HSE03 predicts that a two-dimensional (2D) nanosheet of BiSbSe3 (+4.8% biaxial strain in its plane) (remark: doubtful) has a conduction band minimum below the vacuum level of 5.56 eV.
PBE predicts that a two-dimensional (2D) nanosheet of molybdenum telluride MoTe2 (+1.5% biaxial strain in its plane) has a conduction band minimum below the vacuum level of 3.98 eV.
r2SCAN gives a two-dimensional (2D) nanosheet of ordered Hf0.5Zr0.5Se2 a conduction band minimum below the vacuum level of 5.09 eV.
PBE predicts that a two-dimensional (2D) nanosheet of ordered Mo0.5W0.5S2 (+3% uniaxial strain in its plane, at right angles to a shortest lattice vector) has a conduction band minimum below the vacuum level of 4.32 eV.
PW91 predicts that a two-dimensional (2D) nanosheet of molybdenum sulfide MoS2 has a conduction band minimum below the vacuum level of 4.38 eV.
r2SCAN predicts that a sheet of Cu2WS4 (+1% biaxial strain in its plane) has a conduction band minimum below the vacuum level of 4.14 eV.
PBE predicts that a sheet of Bi4S3Te3 (+3% uniaxial strain in its plane, at right angles to a shortest lattice vector) (remark: doubtful) has a conduction band minimum below the vacuum level of 4.42 eV.
PBEsol gives a two-dimensional (2D) nanosheet of GeBi2Te4 (+0.5% biaxial strain in its plane) (remark: doubtful) a conduction band minimum below the vacuum level of 4.31 eV.
HSE06@PBE gives a two-dimensional (2D) nanosheet of lithium bismuth chloride LiBiCl4 a conduction band minimum below the vacuum level of 4.39 eV.
PBEsol predicts that a two-dimensional (2D) nanosheet of hafnium titanium selenide Hf2TiSe6 (+2% uniaxial strain along a shortest lattice vector) has a conduction band minimum below the vacuum level of 5.32 eV.
vdW-DF-cx gives a sheet of MgI2 (+1.6% uniaxial strain in its plane, at right angles to a shortest lattice vector, other dimensions held) a conduction band minimum below the vacuum level of 2.56 eV.
revPBE+D3(BJ) gives a two-dimensional (2D) nanosheet of BiSb5Se3Te6 a conduction band minimum below the vacuum level of 4.21 eV.
vdW-DF2 predicts that a two-dimensional (2D) nanosheet of SnSSe has a conduction band minimum below the vacuum level of 5.91 eV.
PBEsol gives a two-dimensional (2D) nanosheet of ordered W0.5Mo0.5Te2 a conduction band minimum below the vacuum level of 3.68 eV.
PBEsol+D3 predicts that a two-dimensional (2D) nanosheet of BiSbTe3 (+1.6% biaxial strain in its plane) has a conduction band minimum below the vacuum level of 4.56 eV.
LDA predicts that a two-dimensional (2D) nanosheet of molybdenum selenide MoSe2 has a conduction band minimum below the vacuum level of 4.19 eV.